Computed values

| Compound | Space group | Case | Theory | me* [m_0] |
|---|---|---|---|---|
| Mg1 O4 Sn3 | - | two-dimensional crystal | GGA-PBEsol | 0.55 |
| orthorhombic lead zirconate titanate 50/50 (Pb₂ZrTiO₆) | No. 25 | uniaxial [001] strain of -1% | DFT-LDA | 0.49 |
| alpha-germanium(IV) nitride | - | +2% (10-10) biaxial strain | r2SCAN meta-GGA | 0.24 |
| rhombohedral Cl6 Cs2 In1 Li1 | No. 166 | -0.8% (0001) biaxial strain | r2SCAN meta-GGA | 0.83 |